DFT results

Within HSE06, the Mg_i defect in diamond cubic Si (charge +1, spin 1/2, about Td symmetry, nucleus: Si with 4 Si at 2.34 to 2.44 Å and 1 Mg at 2.50 Å, 2.5 Å from the atom with the most spin, mean of 4 alike) (remark: probably depends on the cell's size; sensitive to the k-mesh; the isotropic part lacks core polarization) is found to have a principal ²⁹Si hyperfine value (smallest in size) of -32.5 MHz, a principal ²⁹Si hyperfine value (middle in size) of -33.9 MHz and a principal ²⁹Si hyperfine value (largest in size) of -33.9 MHz.

Within RPBE//rev-vdW-DF2, the elementary step H2* → 2 H* on the Al-terminated (110) surface of Al3Ta bearing 8.6 preadsorbed Cl per nm² (slab area 1.4 × 10⁻¹⁴ cm² per cell) (remark: the layer has a lower arrangement that the search missed; the surface itself rearranges; may include a further rebuilding of the surface; the saddle is mainly another motion than the bond's breaking) is found to have an energy of the transition state relative to the gas-phase reactant of 0.98 eV.

A surface In atom (bonded to 3 As, and to N of the adsorbate; 0.2 Å below the adsorbate-free surface's top heavy atom) beside the adsorbed product of the step Hf(NMe2)4 → Hf(NMe2)3* + NMe2* on pristine InAs (110) facet (adsorbed at a surface density of 0.64 × 10¹⁴ per cm²) was studied in r2SCAN on r2SCAN+rVV10 geometries (remark: the product may have lower forms), where its Bader charge of In (ground state) equals 1.02 e and its Bader charge of In (with the core hole, counting its charge) equals 1.16 e.

The phosphorus recoil atom in GaP (No. 216) (144-atom simulation box at 0 K, 4 bonded Ga neighbours, knock-on along [-0.2 -1 -0.57] at 29° to the direction towards one of them, Ga atom 2.1 Å forward along the recoil axis and 1.1 Å off it) was studied in r2SCAN molecular dynamics, where its greatest kinetic energy of any other atom (after a recoil of 29.7 eV) equals 6.9 eV, its greatest kinetic energy of any other atom (after a recoil of 35.7 eV) equals 11.0 eV, its greatest kinetic energy of any other atom (after a recoil of 39.1 eV) equals 13.8 eV and its greatest kinetic energy of any other atom (after a recoil of 42.8 eV) equals 16.8 eV.